Calculated properties

[r2SCAN+rVV10] C22H24S2 (P-1), at 2 GPa (remark: doubtful: the result may owe much to the strain of another method's geometry): harmonic average of the effective mass of holes over crystal directions = 2.263 m_0
[HLE17] MgPbMn2Te4 (R3m) (remark: not the ground state): largest local magnetic moment (spin contribution) = 4.537 Bohr magnetons
[DFT-PBEsol] CdAl4As2P2S (Pm), +0.75% biaxial strain in the (001) plane: E(ε) − E(0) = 1.117 meV per atom, average in-plane stress (σxx + σyy)/2 (tensile > 0) = 1.137 GPa
[DFT (r2SCAN)] chalcopyrite AgGaTe2, +1% uniaxial strain along [110], other dimensions held: harmonic average of the effective mass of holes over crystal directions = 0.164 m_0, E(ε) − E(0) = 0.648 meV per atom, applied uniaxial stress (σ > 0 for tension) = 0.731 GPa